{"formula": "ordered Hf0.5Zr0.5O2", "sg": "Pc, monoclinic", "case": "oxygen-site vacancy next to a gallium atom occupying a hafnium lattice site, on the O site with 2 Hf + 1 Zr neighbours at a mean 2.11 Å, net spin 0 μB at charge -1 and 1 μB at charge -2", "xc": "HSE06", "remark": "from an extrapolated curve; such barriers missed their lab check, and real ones can be far lower", "classical capture barrier from the configuration-coordinate curves (electron capture at charge -1) [eV]": 0.04, "Marcus capture barrier (electron capture at charge -1) [eV]": 0.04}
{"formula": "chlorine-covered α-cristobalite SiO2(101) at 4.9 Cl atoms/nm²", "case": "etch step (*O)SiCl3 + HCl(g) → *OH + SiCl4(g) (HCl breaking the last Si-O back bond; once the site has reacted with 2 HCl), 1.63 nm² cell", "xc": "transition-state theory on r²SCAN+rVV10", "remark": "this method missed its lab check on barriers", "log10 of the rate of crossing the barrier in s⁻¹ (from the gas at 1 Torr, per free site, 25 °C)": -19.4, "log10 of the rate of crossing the barrier in s⁻¹ (from the gas at 1 Torr, per free site, 250 °C)": -10.2, "log10 of the rate of crossing the barrier in s⁻¹ (from the gas at 1 Torr, per free site, 600 °C)": -5.3, "log10 of the rate constant of crossing the barrier in s⁻¹ (from the adsorbed state, 25 °C)": -13.7, "log10 of the rate constant of crossing the barrier in s⁻¹ (from the adsorbed state, 250 °C)": -3.4}
{"formula": "the gas-phase abstraction Rh(MeCp)(chd) + O → Rh(cyclo[C(CH2)CHCHCHCH])(chd) + OH", "case": "chd: 1,3-cyclohexadiene", "xc": "transition-state theory with Eckart tunneling on ωB97M-V//ωB97X-D3(BJ)", "remark": "not checked against measurements; in ωB97M-V at 300 °C it's limited by collisions, so only an upper bound; a far lower saddle may exist; overstated, as the saddle lies below the reactants; the pair may be trapped as a complex", "log10 of the reaction probability per collision (100 °C, high-pressure limit)": 0.0, "log10 of the reaction probability per collision (200 °C, high-pressure limit)": 0.0, "log10 of the reaction probability per collision (300 °C, high-pressure limit)": 0.0, "log10 of the reaction probability per collision (400 °C, high-pressure limit)": 0.0}
{"formula": "amorphous In-Zn oxide (In:Zn = 1:5)", "case": "Zn atom (bonded to 5 O; 3.89 Å from the defect) at an O vacancy holding one H (charge +1; as H on metal; the missing O was bonded to 4 Zn; nearest metals Zn at 1.9 Å, Zn at 2.0 Å, Zn at 2.2 Å, Zn at 2.3 Å and Zn at 2.7 Å)", "xc": "r²SCAN", "remark": "such values missed their lab check; a learned potential made the glass", "quadrupole coupling C_Q of ⁶⁷Zn [MHz]": 9.9, "field-gradient asymmetry η": 0.68}
{"formula": "bare Mo(110)", "case": "band of the antisymmetric C-H stretch of CH3 bonded to C (the 3rd highest in wavenumber of 3 such; one mode per cell) at the reacting site after the step ZnEt2 → ZnEt* + Et*, 1.1 nm² cell", "xc": "PBEsol", "remark": "not checked against measurements; the product may have lower forms", "infrared intensity (per cell, field normal to the surface) [km/mol]": 8.5}
{"formula": "monoclinic Ga2O3", "case": "tin atom occupying a gallium lattice site next to an iron atom occupying a gallium lattice site, charge +1, spin 5/2, on the Ga site with 6 O at a mean 2.00 Å and the Ga site with 6 O at a mean 2.00 Å, about C1 symmetry, nucleus: Ga with 4 O at 1.83 to 1.86 Å, 3.26 Å from the atom with the most spin", "xc": "r²SCAN on HSE06 geometries", "remark": "the isotropic part lacks core polarization; in a test radical the isotropic part was over 25% off the all-electron value", "isotropic ⁶⁹Ga hyperfine coupling a [MHz]": 6.14, "axial ⁶⁹Ga hyperfine coupling b (A∥ = a + 2b) [MHz]": 0.84}
{"formula": "hydroxylated MgO(111), with 13.1 bridging OH per nm²", "case": "W atom (in F5W; bonded to 5 F, and to O of the surface) of reacted WF6 (split into F5OW (with O from the slab, with no bond to the surface) and F (on Mg)), coverage 1.09 per nm²", "xc": "r²SCAN+rVV10", "remark": "other products may be lower", "shortest bond length W-F [Å]": 1.85, "longest bond length W-F [Å]": 1.93, "bond length W-O (to the surface) [Å]": 1.73, "height above the adsorbate-free surface's top heavy atom [Å]": 3.2}
{"formula": "monoclinic ZrO2", "sg": "P21/c, monoclinic", "case": "tungsten atom occupying a zirconium lattice site", "xc": "r²SCAN", "remark": "this charge state isn't settled", "distance from the W atom to its nearest neighbour, O (charge -3) [Å]": 2.03, "displacement of the W atom from the lattice site (charge -3) [Å]": 0.65, "distance from the W atom to its nearest neighbour, O (charge -4) [Å]": 2.10, "displacement of the W atom from the lattice site (charge -4) [Å]": 0.67}